Compound & Case & Method & Result \\
\hline
gaseous Ni(C2Me2)(CO)3 & name: (2-butyne)tricarbonylnickel & ωB97M-V without VV10//ωB97X-D3(BJ) & dipole moment 2.80 D \\
gaseous MoEt4 & - & PBE0-D3(BJ) & dipole moment 0.00 D; HOMO level -5.53 eV; computed E$_{LUMO}$ − E$_{HOMO}$ 4.62 eV; E$_{ZPE}$ 667.9 kJ mol⁻¹; S°(298 K) 534 J/(mol K); harmonic wavenumber of the strongest infrared band 3022 cm⁻¹ \\
gaseous GaMe2(OSiH3) & - & PBE0-D3(BJ) & dipole moment 2.42 D; HOMO level -7.76 eV; computed E$_{LUMO}$ − E$_{HOMO}$ 7.17 eV; E$_{ZPE}$ 264.2 kJ mol⁻¹; S°(298 K) 418 J/(mol K); harmonic wavenumber of the strongest infrared band 1021 cm⁻¹ \\
gaseous SnH3 & - & PBE0-D3(BJ) & dipole moment 0.27 D; HOMO level -6.13 eV; computed E$_{LUMO}$ − E$_{HOMO}$ 3.09 eV; E$_{ZPE}$ 46.1 kJ mol⁻¹; S°(298 K) 240 J/(mol K); harmonic wavenumber of the strongest infrared band 1907 cm⁻¹ \\
phosphorus–gallium neutral-atom pair in isolation & lowest electronic state found, positive when Ga carries the partial positive charge & scalar-relativistic r2SCAN & dipole moment μ at an interatomic distance of 1.8 Å 1.20 D; dipole moment μ at an interatomic distance of 2 Å 1.62 D \\
gaseous ZrI3 & name: zirconium triiodide & ωB97M-V without VV10//ωB97X-D3(BJ) & dipole moment 0.02 D \\
gaseous Sb(vinyl)Cl2 & - & PBE0-D3(BJ) & dipole moment 3.34 D; HOMO level -7.75 eV; computed E$_{LUMO}$ − E$_{HOMO}$ 5.90 eV; E$_{ZPE}$ 115.7 kJ mol⁻¹; S°(298 K) 371 J/(mol K); harmonic wavenumber of the strongest infrared band 352 cm⁻¹ \\
gaseous AlH(iBu) & name: hydrido(isobutyl)aluminium & ωB97M-V without VV10//ωB97X-D3(BJ) & dipole moment 1.07 D \\
gaseous In(NEtMe)3 & name: tris(ethylmethylamido)indium & ωB97M-V without VV10//ωB97X-D3(BJ) & dipole moment 0.92 D \\
gaseous IrH(acac)(NH2)(CO)2 & acac: acetylacetonate & ωB97X-D3(BJ) & dipole moment 1.61 D \\
gaseous SnMe2(OMe)2 & - & PBE0-D3(BJ) & dipole moment 1.72 D; HOMO level -7.34 eV; computed E$_{LUMO}$ − E$_{HOMO}$ 6.80 eV; E$_{ZPE}$ 406.3 kJ mol⁻¹; S°(298 K) 476 J/(mol K); harmonic wavenumber of the strongest infrared band 1120 cm⁻¹ \\
gaseous NbC12Cl4H14P2, the monomer of Nb2(C6H7P)4Cl8 (C6H7P has SMILES Pc1ccccc1) & from the crystal with space group Pbca, 4 formula units per primitive cell & rev-vdW-DF2 & dipole moment 8.41 D \\
gaseous Al(NH2NH)(CH3)2 & - & ωB97X-D3(BJ) & dipole moment 2.79 D \\
an isolated pair of neutral Rh and Ag atoms & lowest electronic state found, positive if the Ag end is positive & scalar-relativistic r2SCAN & dipole moment μ at an interatomic distance of 1.4 Å -1.98 D; dipole moment μ at an interatomic distance of 1.5 Å -1.46 D; dipole moment μ at an interatomic distance of 1.6 Å -1.14 D; dipole moment μ at an interatomic distance of 1.8 Å -0.49 D; dipole moment μ at an interatomic distance of 2 Å -0.48 D; dipole moment μ at an interatomic distance of 2.2 Å -0.39 D \\
gaseous RuH(OSiH3)(chd)(CO)2 & chd: 1,3-cyclohexadiene & ωB97X-D3(BJ) & dipole moment 5.15 D \\
gaseous IrH2(acac)(cod) & acac: acetylacetonate, cod: 1,5-cyclooctadiene & ωB97X-D3(BJ) & dipole moment 2.18 D \\